We ran HSE06 on RbCuO (I4/mmm) and found that its theoretical minimum vertical band gap is 2.752 eV.
When ZnCuRhAu (F-43m) is calculated with SCAN+rVV10, the N(E) within ~0.2 eV of EF is 0.206 states/eV per atom and the mean carrier speed at the Fermi energy is 8.423 10⁵ m/s.
We ran HSE06 on Al₃AuMg₂ (R-3m) and found that its N(E) within ~0.2 eV of EF is 0.335 states/eV per atom.
As measured, ZnIn2Se4 (phase not stated) has a band gap of 1.82 eV (one of three discrepant reported values). When zinc indium selenide (P-42m) is calculated with PBEsol, the theoretical band gap Eg is 0.89 eV.
We ran PBEsol on Ir₂CaSrSi₂ (P4mm) (remark: without LO-TO splitting) and found that its highest-frequency Γ mode without LO–TO splitting is 372 cm⁻¹.
When magnesium cyanamide (Pnma) is calculated with PBEsol, the energy difference ΔE with respect to the P63/mmc phase is 26.85 meV/atom.
When TlSr (Pm-3m) is calculated with PBEsol, the formation energy from the elements is -0.47 eV atom⁻¹.
We ran HSE06 on SnZrO₄ (I-4m2) and found that its theoretical band gap Eg is 4.94 eV.
When InVSe2 (P-6m2) (+1.5% shear strain between [0001] and [1-100]) is calculated with HSE06, the theoretical band gap Eg is 0.00 eV.
When Ga₃InTeSe₂S (Cm) is calculated with HSE06+D3(BJ), the bulk modulus B0 is 34 GPa.
We ran HSE06 on GaRbAsH (P3m1) and found that its formation energy from the elements is -0.44 eV atom⁻¹.
When CsAuZnTe2 (Cmme) is calculated with HSE06, the lowest optical phonon frequency at Γ (imaginary shown as negative) is 29.83 cm⁻¹.
We ran r2SCAN on Th₄Si₃GeSe₄ (C2/m) and found that its calculated density is 8.138 g/cm3, its average nearest-neighbor distance is 2.957 angstrom, its unit-cell edge length a is 5.682 angstrom, its unit cell dimension b is 17.71 angstrom, its c-axis lattice parameter is 5.682 angstrom and its cell angle beta (conventional cell) is 90.18 deg.
We ran PET-OMAD-S (machine-learned potential) on Zn₂TiSb (P4/mmm) and found that its volume per atom is 16.7 Å3/atom.
We ran PET-OMat-S (machine-learned potential) on Zr6ZnSn (Pm-3) and found that its polycrystalline longitudinal sound velocity is 4.718 km s⁻¹, its transverse sound velocity vt of the polycrystalline aggregate is 2.590 km s⁻¹ and its θD from elastic constants is 308.6 K.
We ran HSE06 on Zn₄MgO₅ (C2/m) and found that its formation energy from the elements is -1.69 eV atom⁻¹.
When GdCuMnGe2 (I-4m2) is calculated with PBEsol, the transverse sound velocity vt of the polycrystalline aggregate is 2.625 km s⁻¹ and the θD from elastic constants is 339.4 K.
We ran PBEsol on CuPt₃ (Cmmm) and found that its volume per atom is 14.2 Å3/atom.
We ran r2SCAN on Au₈TiZr (P4/m) and found that its lowest optical phonon frequency at Γ (imaginary shown as negative) is 49.94 cm⁻¹.
We ran HSE06 on Li₃TlKI₅ (Cm) and found that its highest zone-center phonon frequency of the computed cell is 305.7 cm⁻¹ and its mixing energy relative to K₂Li₃I₅ and Tl₂Li₃I₅ in the C2/m structure is 0.114 meV/atom.
We ran HSE06 on SnPb₂S₂Te (P-3m1) (external pressure of 6 GPa) and found that its theoretical minimum vertical band gap is 0.176 eV.
When 3R-niobium disulfide (strained +2.25% in shear between [11-20] and [1-100]) is calculated with PBEsol+DMFT, the max. long-lived d moment (PM state) is 0.251 μB, the highest instantaneous on-site magnetic moment of the d electrons is 1.691 μB and the mass enhancement factor is 1.180.
When BiPdOs (F-43m) is calculated with PBEsol+SOC, the lowest optical phonon frequency at Γ (imaginary shown as negative) is 141.3 cm⁻¹.
When AuCs₂Br (Fm-3m) is calculated with r2SCAN, the elastic stiffness coefficient c44 is 8.55 GPa, the polycrystalline Poisson's ratio ν (Hill average) is 0.242, the polycrystalline longitudinal sound velocity is 2.167 km s⁻¹, the transverse sound velocity vt of the polycrystalline aggregate is 1.265 km s⁻¹ and the θD from elastic constants is 121.9 K.